Relaxed structures from a DFT study of these cases:
- C on O's site with added H near the interface of amorphous Al2O3 on amorphous InGaZn4O7
- C on O's site near the interface of amorphous Al2O3 on amorphous InGaZn4O7

They can include metastable forms and reference structures, such as a clean host or a free molecule. Learned potentials proposed many of the starting structures, and made any amorphous part.

A periodic cell (Al52CGa11HIn11O154Zn44, charge +1), relaxed in r2SCAN:
274
Lattice="11 0 0 0 11 0 0 0 25.5228" pbc="T T T"
Al 3.636 1.365 0.041
Zn 3.581 4.407 0.056
Zn 0.562 1.34 0.19
O 5.529 3.908 0.172
O 8.57 7.763 0.181
Al 10.691 4.59 0.357
Zn 2.266 6.969 0.366
Zn 10.524 7.912 0.44
Zn 5.095 8.648 0.382
Ga 6.653 0.509 0.525
O 7.016 9.741 0.589
In 7.567 5.828 0.666
O 3.214 8.849 0.795
Zn 8.614 2.323 1.415
O 2.985 5.607 1.448
O 6.005 7.209 1.432
O 3.96 1.879 1.702
O 10.415 1.564 1.813
O 6.876 1.369 2.134
O 7.751 3.992 2.055
O 10.84 4.481 2.146
O 0.859 7.616 2.099
In 7.732 8.458 2.13
In 5.703 3.201 2.27
Zn 4.457 6.528 2.382
Zn 1.339 5.712 2.574
O 8.674 6.604 2.569
Zn 2.362 8.893 2.618
Zn 10.662 10.901 2.757
Ga 3.035 0.958 3.026
O 9.52 9.36 2.974
O 1.643 10.681 3.015
Zn 0.298 2.78 3.164
O 4.854 4.876 3.31
Zn 10.463 7.673 3.518
In 8.908 4.821 3.641
O 3.78 7.907 3.629
O 6.932 9.591 3.667
O 2.129 2.419 3.787
O 4.361 10.987 3.834
Zn 6.275 0.625 3.856
O 5.471 2.511 4.371
O 1.916 5.466 4.446
Zn 5.257 8.937 4.461
In 3.391 3.841 4.626
Ga 8.627 10.026 4.617
O 10.15 3.365 4.697
O 10.259 0.181 4.782
Zn 5.706 5.761 4.824
O 0.91 8.392 4.855
O 9.916 6.33 5.034
Zn 1.041 10.346 5.042
Zn 2.591 7.294 5.076
O 7.529 5.023 5.275
O 7.642 0.448 5.371
O 6.314 7.388 5.582
Zn 4.225 0.493 5.713
In 0.33 4.824 5.73
O 8.882 8.663 5.842
Zn 9.378 1.576 5.925
Ga 8.096 6.872 5.9
O 4.591 4.668 6.058
O 2.366 0.17 6.192
In 6.399 3.244 6.159
O 5.023 9.75 6.214
O 1.731 3.51 6.609
In 10.735 7.973 6.582
O 3.226 7.703 6.845
Zn 6.594 10.806 6.9
O 5.33 1.455 7.042
Zn 1.404 1.581 6.981
O 8.147 2.494 7.155
Zn 5.3 8.156 7.282
O 0.5 6.152 7.413
Zn 2.744 9.56 7.43
O 10.61 1.45 7.629
O 8.665 6.862 7.737
O 0.748 9.371 7.661
Zn 4.612 5.15 7.922
O 6.17 4.044 8.179
Zn 2.242 6.789 8.204
O 6.698 9.623 8.421
Ga 1.856 3.745 8.462
Zn 4.15 1.137 8.562
Zn 9.594 2.868 8.576
O 5.55 6.75 8.562
Zn 7.24 5.647 8.74
Zn 10.965 10.81 8.652
O 2.442 2.028 8.839
Zn 6.869 2.338 8.751
Zn 10.167 5.732 8.917
O 2.999 5.058 8.993
O 3.819 10.24 8.952
In 8.284 8.512 9.116
O 0.283 3.982 9.376
O 8.675 4.52 9.397
O 9.4 10.174 9.714
O 5.607 1.36 9.916
O 2.406 7.623 9.883
O 8.376 2.114 10.112
Zn 5.651 10.124 10.067
O 10.439 7.114 10.252
O 1.093 10.895 10.283
Zn 5.503 6.953 10.529
O 7.521 7.143 10.456
In 2.808 9.539 10.688
Ga 8.431 0.416 10.818
In 2.029 1.621 10.952
Zn 3.387 5.038 10.952
Ga 8.268 3.785 11.122
Ga 1.076 7.221 11.05
O 4.748 8.631 11.221
O 6.255 4.011 11.291
Zn 0.315 4.412 11.333
Ga 5.201 2.378 11.36
O 3.513 3.089 11.374
Zn 10.692 9.974 11.424
O 7.051 10.412 11.411
C 5.421 5.235 11.697
Zn 8.997 7.006 11.713
O 3.471 0.255 11.818
O 9.514 4.993 11.876
O 1.726 5.715 12.013
O 1.182 8.783 12.021
O 0.639 2.68 12.118
O 9.657 0.459 12.183
H 4.737 4.867 12.486
O 9.439 8.707 12.632
O 8.358 2.731 12.821
Zn 4.81 8.146 13.046
Zn 7.805 9.658 13.025
O 5.557 1.708 13.147
Ga 10.118 2.021 13.101
Zn 6.625 5.702 13.166
Al 4.076 0.526 13.425
Zn 0.057 8.593 13.678
Zn 9.759 5.32 13.82
O 8.2 6.412 13.818
O 3.117 7.507 13.842
Al 2.051 6.065 14.003
Ga 7.103 2.49 14.132
Zn 1.551 2.704 14.098
Zn 4.338 3.211 14.179
O 2.77 4.418 14.221
O 0.275 6.692 14.208
O 6.402 8.342 14.165
O 0.193 1.227 14.331
O 3.144 1.631 14.321
O 4.287 9.96 14.319
O 10.499 3.695 14.392
O 6.255 4.144 14.406
O 7.249 10.674 14.619
O 1.305 9.621 14.805
Al 2.901 8.881 14.951
Al 7.661 7.457 15.163
Al 5.843 9.805 15.312
Al 0.43 0.016 15.501
O 7.828 1.928 15.75
O 9.775 10.44 15.945
Al 8.203 0.226 15.972
O 4.382 5.689 16.029
O 1.843 6.031 15.954
O 9.201 7.828 15.96
Al 10.764 3.762 16.117
Al 2.953 4.47 16.147
Al 5.943 4.791 16.126
Al 0.192 6.755 16.059
O 4.632 3.232 16.174
O 1.505 3.267 16.244
O 6.86 6.402 16.291
O 5.357 0.139 16.585
O 10.148 5.414 16.589
O 3.278 8.424 16.592
O 6.554 8.918 16.706
O 0.972 0.538 17.009
O 7.436 4.17 17.04
Al 9.859 9.036 17.027
Al 4.87 1.778 17.14
O 0.441 8.234 17.084
O 9.873 2.844 17.261
Al 3.578 6.485 17.445
Al 1.652 2.003 17.521
Al 7.988 2.528 17.558
Al 8.6 5.387 17.574
O 7.802 0.097 17.727
Al 6.475 7.474 17.849
Al 2.019 8.679 17.844
O 3.081 4.737 17.932
O 3.317 1.545 17.955
Al 6.165 10.284 18.019
O 6.195 2.34 18.221
O 5.085 6.54 18.459
O 7.836 6.62 18.611
O 2.494 7.219 18.643
O 9.528 9.475 18.704
O 1.125 2.941 18.921
O 2.273 10.065 18.854
Al 10.238 3.09 19.126
O 9.238 4.605 19.115
O 5.986 8.836 19.069
O 8.807 1.945 19.154
O 5.144 0.163 19.349
Al 8.995 0.185 19.285
Al 3.378 0.372 19.284
Al 2.534 4.187 19.494
Al 5.78 3.106 19.742
O 3.973 3.114 20.109
O 6.5 4.696 20.078
O 1.169 5.308 20.07
Al 5.233 5.93 20.114
Al 10.044 8.52 20.091
Al 8.235 5.634 20.18
O 0.771 8.431 20.154
O 10.714 0.284 20.277
Al 2.058 6.974 20.346
Al 1.223 10.163 20.439
O 9.394 7.004 20.499
Al 5.056 8.657 20.582
O 7.783 10.811 20.565
O 3.602 5.59 20.65
O 2.481 0.443 20.814
Al 6.142 0.365 20.914
O 10.573 3.053 20.961
O 3.33 8.352 20.993
O 5.933 2.09 21.176
O 5.883 7.179 21.199
Al 0.599 4.394 21.438
Al 10.771 1.454 21.693
O 9.557 9.21 21.665
O 5.313 9.995 21.673
Al 4.276 2.648 21.863
O 8.392 5.567 22.046
O 2.212 3.776 22.056
O 1.85 6.651 22.151
Al 9.053 7.312 22.215
Al 8.431 10.495 22.244
O 0.977 10.085 22.378
O 9.254 1.145 22.533
Al 3.307 5.351 22.524
Al 2.373 0.336 22.607
O 3.986 1.163 22.792
O 4.735 4.104 22.821
Al 2.99 8.086 22.765
O 6.854 0.336 22.986
O 1.089 1.631 22.96
O 10.808 4.832 22.979
O 7.652 7.965 23.012
Al 5.995 7.239 23.096
O 4.23 6.847 23.172
O 10.454 7.513 23.305
O 7.57 3.394 23.403
Al 8.975 4.591 23.355
Al 10.638 9.33 23.394
Al 5.083 10.572 23.403
O 3.277 9.859 23.507
Al 7.912 1.676 23.556
Al 0.835 6.37 23.674
Al 1.662 3.284 23.788
O 8.983 9.968 23.915
Al 6.058 4.233 24.006
O 2.298 5.11 24.103
O 5.772 8.883 24.106
O 6.554 5.897 24.215
O 1.95 7.882 24.238
Al 7.719 8.905 24.57
O 3.044 2.756 24.761
Al 2.134 9.584 25.027
O 5.063 0.421 25.095
O 0.412 3.175 25.118
O 9.085 4.743 25.136
O 0.311 9.559 25.109
O 8.017 1.486 25.281
O 0.357 6.156 25.443
O 2.192 0.336 25.515

A periodic cell (Al52CGa11HIn11O154Zn44, net moment 1 μB), relaxed in r2SCAN:
274
Lattice="11 0 0 0 11 0 0 0 25.5228" pbc="T T T"
Al 3.636 1.357 0.024
Zn 3.575 4.399 0.057
Zn 0.563 1.336 0.2
O 5.521 3.893 0.158
O 8.57 7.753 0.171
Al 10.689 4.577 0.352
Zn 2.237 6.981 0.399
Zn 5.092 8.635 0.385
Ga 6.646 0.496 0.526
Zn 10.515 7.898 0.457
O 7.016 9.728 0.585
In 7.564 5.809 0.673
O 3.211 8.855 0.79
Zn 8.607 2.305 1.422
O 2.982 5.6 1.44
O 5.997 7.2 1.422
O 3.956 1.863 1.684
O 10.408 1.544 1.798
O 7.738 3.974 2.043
O 6.869 1.355 2.128
O 10.842 4.462 2.136
O 0.87 7.6 2.088
In 7.73 8.44 2.134
In 5.692 3.19 2.276
Zn 4.458 6.51 2.387
O 8.656 6.573 2.54
Zn 1.343 5.681 2.586
Zn 2.373 8.886 2.629
Zn 10.661 10.885 2.752
Ga 3.039 0.951 3.022
O 9.528 9.332 2.972
O 1.647 10.672 2.99
Zn 0.293 2.76 3.166
O 4.848 4.861 3.315
Zn 10.487 7.662 3.525
In 8.901 4.801 3.635
O 3.787 7.897 3.627
O 6.943 9.584 3.668
O 2.126 2.405 3.777
O 4.368 10.97 3.818
Zn 6.287 0.615 3.858
O 5.469 2.49 4.375
O 1.913 5.46 4.455
Zn 5.258 8.937 4.459
Ga 8.639 10.016 4.624
O 10.138 3.34 4.693
In 3.38 3.827 4.654
O 10.268 0.168 4.771
Zn 5.71 5.758 4.821
O 0.932 8.396 4.848
O 9.91 6.338 5.014
Zn 1.06 10.354 5.024
Zn 2.602 7.276 5.082
O 7.53 5.013 5.272
O 7.654 0.444 5.369
O 6.327 7.389 5.574
Zn 4.242 0.511 5.695
In 0.318 4.811 5.738
Zn 9.389 1.589 5.905
Ga 8.111 6.867 5.891
O 8.89 8.671 5.873
O 4.608 4.666 6.062
O 2.384 0.171 6.179
In 6.409 3.242 6.157
O 5.022 9.754 6.214
O 1.761 3.504 6.6
In 10.761 7.988 6.58
O 3.248 7.693 6.846
Zn 6.602 10.805 6.896
O 5.345 1.453 7.047
Zn 1.412 1.579 6.968
O 8.155 2.487 7.159
Zn 5.313 8.145 7.269
O 0.511 6.161 7.412
Zn 2.781 9.564 7.407
O 10.621 1.44 7.623
O 8.659 6.831 7.732
O 0.79 9.361 7.683
Zn 4.619 5.146 7.923
O 6.172 4.03 8.192
Zn 2.25 6.793 8.206
O 6.703 9.627 8.422
Ga 1.867 3.742 8.454
Zn 4.159 1.135 8.555
Zn 9.604 2.868 8.562
O 5.563 6.745 8.561
Zn 10.977 10.803 8.644
Zn 6.878 2.319 8.743
Zn 7.247 5.63 8.72
O 2.455 2.026 8.847
Zn 10.177 5.726 8.898
O 3.007 5.053 8.999
O 3.833 10.239 8.955
In 8.294 8.503 9.076
O 0.296 3.974 9.377
O 8.685 4.518 9.404
O 9.409 10.161 9.717
O 5.612 1.356 9.92
O 2.438 7.604 9.9
O 8.389 2.108 10.116
Zn 5.662 10.121 10.067
O 10.464 7.091 10.256
O 1.097 10.89 10.289
Zn 5.522 6.954 10.521
O 7.532 7.164 10.459
In 2.814 9.537 10.678
Ga 8.439 0.406 10.809
In 2.036 1.621 10.946
Zn 3.399 5.033 10.947
Ga 8.278 3.78 11.116
Ga 1.097 7.207 11.055
O 4.759 8.629 11.223
O 6.264 4.006 11.303
Zn 0.321 4.409 11.324
Ga 5.209 2.375 11.36
O 3.522 3.087 11.403
Zn 10.696 9.956 11.41
O 7.048 10.429 11.427
C 5.431 5.235 11.7
Zn 9.014 7.004 11.69
O 3.47 0.25 11.823
O 9.52 4.989 11.882
O 1.738 5.706 12.035
O 1.191 8.773 12.023
O 0.643 2.674 12.122
O 9.658 0.438 12.188
H 4.746 4.873 12.49
O 9.447 8.691 12.642
O 8.37 2.726 12.829
Zn 4.818 8.139 13.04
Zn 7.819 9.658 13.018
Ga 10.123 2.004 13.089
O 5.558 1.705 13.158
Zn 6.646 5.699 13.153
Al 4.074 0.525 13.426
Zn 0.069 8.587 13.675
Zn 9.774 5.323 13.816
O 8.208 6.4 13.838
O 3.128 7.503 13.851
Al 2.064 6.059 13.999
Ga 7.109 2.486 14.131
Zn 1.549 2.706 14.088
Zn 4.339 3.205 14.164
O 2.777 4.414 14.232
O 0.292 6.691 14.227
O 6.401 8.334 14.171
O 0.185 1.232 14.343
O 3.139 1.625 14.327
O 4.29 9.96 14.322
O 10.523 3.706 14.397
O 6.263 4.139 14.406
O 7.258 10.661 14.624
O 1.312 9.623 14.806
Al 2.908 8.881 14.949
Al 7.66 7.452 15.165
Al 5.846 9.799 15.309
Al 0.435 0.015 15.502
O 7.83 1.92 15.755
O 9.782 10.438 15.95
Al 8.208 0.218 15.973
O 4.392 5.681 16.032
O 1.867 6.029 15.974
O 9.186 7.829 15.976
Al 10.775 3.764 16.119
Al 5.951 4.787 16.119
Al 0.218 6.744 16.07
O 4.631 3.224 16.169
Al 2.969 4.452 16.15
O 1.513 3.263 16.252
O 6.866 6.396 16.3
O 5.36 0.136 16.584
O 10.16 5.416 16.602
O 3.28 8.426 16.593
O 6.538 8.912 16.711
O 0.977 0.532 17.013
O 7.443 4.167 17.035
Al 9.862 9.032 17.028
Al 4.872 1.773 17.135
O 0.445 8.232 17.083
O 9.879 2.843 17.258
Al 3.569 6.476 17.437
Al 1.656 1.998 17.524
Al 7.994 2.529 17.552
Al 8.599 5.393 17.569
O 7.804 0.08 17.727
Al 2.023 8.678 17.843
O 3.091 4.724 17.938
Al 6.47 7.47 17.851
O 3.321 1.538 17.955
Al 6.163 10.278 18.018
O 6.198 2.336 18.215
O 5.077 6.542 18.459
O 7.83 6.616 18.617
O 2.488 7.213 18.638
O 9.534 9.468 18.704
O 1.127 2.933 18.925
O 2.278 10.061 18.856
O 8.809 1.937 19.144
Al 10.238 3.086 19.121
O 9.233 4.599 19.109
O 5.99 8.832 19.073
Al 8.995 0.177 19.281
Al 3.382 0.368 19.288
O 5.147 0.159 19.35
Al 2.538 4.181 19.502
Al 5.78 3.094 19.738
O 3.975 3.098 20.108
O 6.496 4.686 20.069
O 1.165 5.305 20.062
Al 5.23 5.92 20.108
Al 10.047 8.512 20.09
Al 8.233 5.628 20.177
O 0.774 8.427 20.152
O 10.715 0.281 20.273
Al 2.057 6.968 20.342
Al 1.222 10.159 20.441
O 9.4 6.994 20.494
O 3.599 5.576 20.642
Al 5.058 8.644 20.581
O 7.786 10.803 20.561
O 2.483 0.434 20.816
Al 6.147 0.355 20.921
O 10.565 3.049 20.954
O 3.332 8.337 20.988
O 5.939 2.082 21.172
O 5.885 7.165 21.194
Al 0.593 4.392 21.431
Al 10.769 1.452 21.689
O 9.556 9.202 21.658
O 5.314 9.981 21.669
Al 4.282 2.635 21.86
O 2.207 3.772 22.039
O 8.387 5.56 22.038
O 1.85 6.643 22.144
Al 9.055 7.303 22.211
Al 8.434 10.486 22.241
O 0.973 10.081 22.377
O 9.252 1.138 22.528
Al 3.305 5.339 22.519
Al 2.371 0.328 22.612
O 3.99 1.149 22.783
O 4.735 4.095 22.809
Al 2.993 8.071 22.764
O 1.09 1.63 22.943
O 6.853 0.327 22.97
O 10.801 4.829 22.967
O 7.652 7.959 23.004
Al 5.997 7.226 23.094
O 4.233 6.831 23.161
O 10.458 7.504 23.293
O 7.566 3.385 23.391
Al 8.969 4.585 23.351
Al 10.638 9.319 23.398
Al 5.082 10.552 23.4
O 3.278 9.841 23.493
Al 7.909 1.667 23.553
Al 0.838 6.361 23.675
Al 1.662 3.277 23.778
O 8.982 9.959 23.909
Al 6.054 4.223 24.003
O 2.292 5.097 24.089
O 5.77 8.868 24.101
O 6.559 5.885 24.204
O 1.957 7.866 24.237
Al 7.719 8.894 24.57
O 3.05 2.751 24.742
Al 2.132 9.572 25.02
O 5.061 0.406 25.082
O 0.413 3.167 25.104
O 9.083 4.731 25.127
O 0.311 9.538 25.106
O 8.006 1.474 25.274
O 0.35 6.145 25.434
O 2.187 0.335 25.462

A periodic cell (Al52CGa11HIn11O154Zn44, charge -1), relaxed in r2SCAN:
274
Lattice="11 0 0 0 11 0 0 0 25.5228" pbc="T T T"
Al 3.63 1.35 0.004
Zn 3.56 4.402 0.05
Zn 0.557 1.324 0.193
O 5.52 3.902 0.165
O 8.557 7.728 0.156
Al 10.674 4.572 0.353
Zn 2.205 6.998 0.424
Zn 5.078 8.625 0.381
Ga 6.643 0.474 0.527
Zn 10.498 7.896 0.484
O 7.003 9.706 0.57
In 7.547 5.785 0.673
O 3.203 8.851 0.785
Zn 8.618 2.257 1.441
O 2.965 5.595 1.426
O 5.985 7.178 1.407
O 3.959 1.834 1.671
O 10.42 1.514 1.803
O 7.756 3.936 2.045
O 6.877 1.321 2.133
O 10.838 4.448 2.138
O 0.87 7.583 2.098
In 7.733 8.417 2.107
In 5.702 3.155 2.258
Zn 4.442 6.497 2.371
O 8.63 6.545 2.528
Zn 1.337 5.673 2.588
Zn 2.372 8.892 2.646
Zn 10.753 10.838 2.775
O 9.539 9.323 2.89
O 1.685 10.673 2.878
Ga 3.052 0.919 3.028
Zn 0.316 2.723 3.14
O 4.835 4.833 3.267
In 8.931 4.774 3.617
Zn 10.473 7.668 3.55
O 3.793 7.888 3.603
O 6.938 9.571 3.614
O 2.147 2.398 3.747
O 4.373 10.957 3.842
Zn 6.268 0.605 3.879
O 5.512 2.496 4.336
O 1.958 5.44 4.429
Zn 5.299 8.869 4.453
Ga 8.628 9.997 4.545
In 3.401 3.787 4.643
O 10.272 0.12 4.735
O 10.171 3.292 4.67
Zn 5.725 5.684 4.762
O 0.885 8.325 4.86
O 9.956 6.226 4.969
Zn 2.587 7.299 5.056
O 7.548 4.973 5.24
O 7.691 0.428 5.33
Zn 0.896 10.237 5.377
O 6.286 7.312 5.541
O 8.891 8.549 5.649
In 0.364 4.763 5.689
Zn 4.251 0.36 5.759
Zn 9.434 1.554 5.87
Ga 8.057 6.813 5.875
O 4.655 4.602 6.028
O 2.415 0.104 6.222
In 6.441 3.182 6.159
O 5.215 9.723 6.18
O 1.835 3.485 6.519
In 10.652 7.858 6.602
O 3.273 7.772 6.78
Zn 6.71 10.799 6.928
O 5.392 1.42 6.981
Zn 1.53 1.567 6.987
O 8.21 2.449 7.128
Zn 5.345 8.176 7.3
O 0.554 6.095 7.364
O 0.591 9.517 7.368
O 10.7 1.436 7.516
Zn 2.644 9.501 7.617
O 8.72 6.875 7.662
Zn 4.734 5.149 7.856
Zn 2.346 6.735 8.089
O 6.255 4.03 8.174
Ga 1.932 3.767 8.379
O 6.832 9.58 8.427
Zn 9.717 2.838 8.51
Zn 4.283 1.186 8.562
O 5.555 6.759 8.571
Zn 10.995 10.848 8.643
O 2.562 2.081 8.801
Zn 7.063 2.379 8.785
O 3.084 5.087 8.845
Zn 7.257 5.616 8.909
Zn 10.183 5.692 8.86
O 3.881 10.313 8.923
O 0.322 3.917 9.213
In 8.398 8.456 9.231
O 8.761 4.469 9.344
O 2.138 8.06 9.435
O 9.505 10.174 9.718
O 5.769 1.383 9.875
O 10.25 7.272 10.018
Zn 5.744 10.144 10.047
O 8.613 2.064 10.102
O 1.147 10.985 10.239
Zn 5.412 7 10.534
O 7.456 7.041 10.461
Ga 0.977 7.352 10.681
In 2.871 9.635 10.712
Ga 8.548 0.388 10.834
Zn 3.457 5.135 10.809
In 2.143 1.707 10.924
Ga 8.46 3.724 11.136
Zn 0.361 4.392 11.208
O 4.754 8.781 11.175
Ga 5.502 2.512 11.295
O 3.738 3.16 11.271
O 6.652 3.97 11.328
O 1.639 5.763 11.259
Zn 10.786 10.002 11.425
O 7.196 10.325 11.356
O 3.442 0.345 11.849
O 9.632 5.025 11.828
Zn 8.919 6.97 11.769
O 1.224 8.732 11.893
O 0.691 2.7 12.081
O 9.74 0.412 12.248
C 4.68 5.896 12.184
H 3.796 6.397 12.591
O 9.478 8.664 12.601
O 8.502 2.717 12.911
Zn 6.473 5.384 12.857
Zn 4.969 7.959 12.946
O 5.778 1.637 12.981
Ga 10.199 2.005 13.111
Zn 7.878 9.683 13.06
Zn 4.133 3.949 13.268
Al 4.192 0.816 13.358
Zn 0.184 8.494 13.588
O 8.055 6.285 13.658
Zn 9.852 5.432 13.779
O 3.35 2.172 14.003
O 3.25 7.793 14.042
Ga 7.103 2.46 14.104
Zn 1.556 2.873 14.071
O 6.426 8.465 14.118
O 4.296 10.306 14.33
O 0.257 1.362 14.419
O 10.621 3.823 14.419
O 6.228 4.083 14.373
O 2.67 4.622 14.414
O 0.186 6.774 14.377
O 7.26 10.754 14.611
O 1.254 9.778 14.658
Al 2.89 6.307 14.845
Al 2.918 9.286 14.924
Al 7.566 7.36 15.003
Al 5.817 9.895 15.249
Al 0.359 0.049 15.498
O 7.833 1.964 15.809
Al 8.14 0.256 16.014
Al 5.955 4.757 16.034
O 4.231 5.715 15.993
O 8.944 7.854 16.018
O 9.719 10.483 15.951
Al 10.84 3.848 16.131
Al 0.232 6.847 16.121
Al 3.15 4.119 16.217
O 6.643 6.433 16.164
O 1.555 3.232 16.318
O 4.741 3.292 16.328
O 1.928 6.36 16.322
O 5.415 0.242 16.591
O 3.199 8.922 16.579
O 10.247 5.488 16.706
O 6.309 8.935 16.689
O 0.958 0.504 17.019
O 7.49 4.26 16.987
Al 9.717 9.053 17.006
O 0.343 8.356 17.092
Al 4.94 1.806 17.225
O 9.923 2.948 17.274
Al 8.033 2.631 17.526
Al 1.621 1.954 17.579
Al 8.675 5.417 17.602
Al 3.396 6.316 17.577
Al 6.368 7.443 17.742
Al 1.976 8.802 17.793
O 7.761 10.974 17.755
O 3.322 1.549 17.969
O 3.064 4.611 17.995
Al 6.083 10.231 17.981
O 6.282 2.374 18.285
O 5.01 6.465 18.419
O 7.754 6.606 18.55
O 2.484 7.345 18.664
O 9.519 9.482 18.722
O 2.189 10.107 18.934
O 1.122 2.885 19
O 8.842 1.916 19.079
Al 10.236 3.094 19.136
O 5.921 8.793 19.066
O 9.2 4.603 19.155
O 5.118 0.163 19.344
Al 8.949 0.161 19.255
Al 3.347 0.378 19.317
Al 2.527 4.129 19.602
Al 5.809 3.1 19.791
O 6.482 4.702 20.113
O 1.141 5.325 20.051
Al 5.207 5.925 20.092
Al 10.021 8.539 20.098
O 3.996 3.061 20.157
Al 8.171 5.657 20.168
O 0.736 8.432 20.242
O 10.7 0.288 20.321
Al 2.007 7.021 20.348
O 9.315 7.036 20.465
Al 1.195 10.179 20.496
O 3.584 5.552 20.634
Al 5.03 8.64 20.581
O 7.783 10.816 20.581
Al 6.134 0.333 20.882
O 2.487 0.446 20.877
O 10.517 3.073 20.977
O 3.317 8.334 21.016
O 5.965 2.057 21.209
O 5.859 7.158 21.192
Al 0.544 4.429 21.429
Al 10.748 1.472 21.702
O 9.541 9.207 21.682
O 5.311 9.981 21.666
Al 4.319 2.593 21.893
O 2.161 3.795 22.006
O 8.385 5.57 22.034
O 1.836 6.633 22.148
Al 9.039 7.315 22.203
Al 8.428 10.496 22.259
O 0.96 10.094 22.436
Al 3.279 5.328 22.507
O 9.239 1.148 22.556
Al 2.357 0.333 22.666
O 3.992 1.139 22.838
O 4.714 4.075 22.822
Al 2.99 8.056 22.779
O 6.851 0.302 23.016
O 1.073 1.653 22.951
O 10.779 4.837 22.983
O 7.634 7.958 22.997
Al 5.982 7.215 23.087
O 4.22 6.804 23.166
O 10.445 7.498 23.289
O 7.546 3.385 23.394
Al 8.947 4.593 23.351
Al 10.623 9.311 23.418
Al 5.083 10.536 23.404
O 3.285 9.815 23.498
Al 7.888 1.666 23.566
Al 0.824 6.36 23.682
Al 1.642 3.283 23.771
O 8.976 9.951 23.93
Al 6.039 4.222 24.005
O 2.27 5.084 24.081
O 5.753 8.845 24.097
O 6.555 5.878 24.196
O 1.943 7.851 24.242
Al 7.706 8.88 24.562
O 3.035 2.757 24.744
Al 2.123 9.559 25.013
O 5.054 0.381 25.097
O 0.404 3.164 25.113
O 9.068 4.721 25.129
O 0.302 9.517 25.132
O 7.993 1.476 25.286
O 2.175 0.339 25.368
O 0.332 6.141 25.442
